Calculated properties

a-InGaO (In:Ga = 3:1), In atom (neighbours O at 2.07, 2.13, 2.15, 2.21, 2.27 and 2.43 Å; nearest metal Ga at 2.94 Å; 4.46 Å from the defect) at an O vacancy with one H 3.4 Å away (charge 0; as H on metal; the missing O was bonded to 2 In and 1 Ga; the metals nearest to the vacant site are In at 2.0 Å, In at 2.1 Å, In at 3.4 Å, In at 3.5 Å and In at 3.7 Å) / HSE06 on r²SCAN geometries (remark: a learned potential made the glass; this form is never the stable one in HSE06) / net s spin on the atom (in its PAW sphere) 0.001 electrons / net p spin on the atom (in its PAW sphere) 0.000 electrons / net d spin on the atom (in its PAW sphere) 0.001 electrons
amorphous InGaZnO4 of low density (5.53 g/cm³), H atom (neighbours In at 1.68 Å (which has 3 O); nearest O at 2.36 and 2.58 Å) at an O vacancy with one H 2.4 Å away (charge 0; as H on metal; the missing O was bonded to 2 In and 1 Zn; the metals nearest to the vacant site are In at 1.9 Å, In at 2.3 Å, Zn at 2.4 Å, In at 3.2 Å and Zn at 3.3 Å) / LAK on r²SCAN geometries (remark: a learned potential made the glass; this form is never the stable one in HSE06) / net s spin on the atom (in its PAW sphere) 0.021 electrons
amorphous In-Ga-Zn oxide (In:Ga:Zn = 3:2:1), In atom (neighbours O at 2.07, 2.11, 2.21, 2.21 and 2.29 Å; nearest metal Zn at 3.32 Å; 5.21 Å from the defect) at an O vacancy holding one H (charge 0; as H on metal; the missing O was bonded to 2 In, 1 Ga and 1 Zn; nearest metals Zn at 1.9 Å, Ga at 2.0 Å, In at 2.5 Å, In at 3.0 Å and In at 3.6 Å) / DFT (r2SCAN) (remark: a learned potential made the glass; it may ionize in a larger cell; this form is never the stable one in HSE06) / net s spin on the atom (in its PAW sphere) 0.018 electrons / net p spin on the atom (in its PAW sphere) 0.006 electrons / net d spin on the atom (in its PAW sphere) 0.000 electrons
a-GaZnO (Ga:Zn = 2:1), Zn atom (neighbours O at 1.92, 2.07, 2.08 and 2.11 Å; nearest metal Zn at 2.86 Å; 4.23 Å from the defect) at an O vacancy holding one H (charge 0; as H on metal; the missing O was bonded to 2 Ga and 1 Zn; nearest metals Zn at 1.7 Å, Ga at 2.1 Å, Ga at 2.5 Å, Ga at 3.0 Å and Ga at 3.2 Å) / HSE06 on r²SCAN geometries (remark: a learned potential made the glass; it may ionize in a larger cell; this form is never the stable one in HSE06) / net s spin on the atom (in its PAW sphere) 0.001 electrons / net p spin on the atom (in its PAW sphere) 0.000 electrons / net d spin on the atom (in its PAW sphere) 0.000 electrons
amorphous In-Ga oxide (In:Ga = 1:5), Ga atom (neighbours O at 1.84, 1.88, 1.94, 1.95 and 2.30 Å; nearest metal Ga at 2.81 Å; 4.32 Å from the defect) at an O vacancy with one H 3.0 Å away (charge 0; as H on metal; the missing O was bonded to 3 Ga; the metals nearest to the vacant site are Ga at 1.6 Å, Ga at 1.8 Å, Ga at 2.2 Å, Ga at 3.5 Å and Ga at 3.5 Å) / DFT (r2SCAN) (remark: a learned potential made the glass; this form is never the stable one in HSE06) / net s spin on the atom (in its PAW sphere) 0.004 electrons / net p spin on the atom (in its PAW sphere) 0.003 electrons / net d spin on the atom (in its PAW sphere) 0.001 electrons
amorphous InGaZnO_x (In/Ga/Zn molar ratio 5/1/6), In atom (neighbours O at 2.09, 2.18, 2.19 and 2.27 Å; nearest metal Zn at 3.03 Å; 1.96 Å from the defect) with the most spin in its sphere at an O vacancy with one H 3.5 Å away (charge 0; as H on metal; the missing O was bonded to 3 In; the metals nearest to the vacant site are In at 2.0 Å, In at 2.3 Å, In at 2.5 Å, In at 2.8 Å and Zn at 3.4 Å) / LAK on r²SCAN geometries (remark: a learned potential made the glass; it may ionize in a larger cell; this form is never the stable one in HSE06) / net s spin on the atom (in its PAW sphere) 0.097 electrons / net p spin on the atom (in its PAW sphere) 0.076 electrons / net d spin on the atom (in its PAW sphere) 0.004 electrons
amorphous InGaZnO_x (In/Ga/Zn molar ratio 1/1/2), Ga atom (neighbours O at 1.83, 1.83, 1.86 and 1.88 Å; nearest metal In at 3.18 Å; 7.27 Å from the defect) at an O vacancy (charge +1; the missing O was bonded to 2 Ga and 1 Zn; nearest metals Ga at 1.9 Å, Zn at 2.3 Å, Ga at 2.4 Å, Zn at 3.1 Å and Ga at 3.5 Å) / HSE06 on r²SCAN geometries (remark: a learned potential made the glass; this form is never the stable one in HSE06) / net s spin on the atom (in its PAW sphere) 0.006 electrons / net p spin on the atom (in its PAW sphere) 0.008 electrons / net d spin on the atom (in its PAW sphere) 0.001 electrons
amorphous InGaZnO_x (In/Ga/Zn molar ratio 2/3/1), In atom (neighbours O at 2.11, 2.13, 2.14, 2.18 and 2.23 Å; nearest metal Ga at 2.95 Å; 4.95 Å from the defect) at an O vacancy with one H 2.3 Å away (charge 0; as H on metal; the missing O was bonded to 2 Ga and 1 Zn; the metals nearest to the vacant site are Ga at 1.6 Å, Zn at 2.6 Å, Ga at 2.9 Å, Zn at 3.4 Å and Ga at 3.4 Å) / HSE06 on r²SCAN geometries (remark: a learned potential made the glass; this form is never the stable one in HSE06) / net s spin on the atom (in its PAW sphere) 0.009 electrons / net p spin on the atom (in its PAW sphere) 0.004 electrons / net d spin on the atom (in its PAW sphere) 0.001 electrons
amorphous In-Ga oxide (In:Ga = 1:1), O atom (neighbours In at 2.04 Å (which has 3 O), In at 2.07 Å (5 O), In at 2.10 Å (6 O); 2.98 Å from the defect) at an O vacancy with one H 3.2 Å away (charge 0; as H on metal; the missing O was bonded to 1 In and 2 Ga; the metals nearest to the vacant site are In at 1.6 Å, Ga at 2.0 Å, Ga at 2.7 Å, Ga at 3.5 Å and In at 3.7 Å) / LAK on r²SCAN geometries (remark: a learned potential made the glass; this form is never the stable one in HSE06) / net s spin on the atom (in its PAW sphere) 0.005 electrons / net p spin on the atom (in its PAW sphere) 0.063 electrons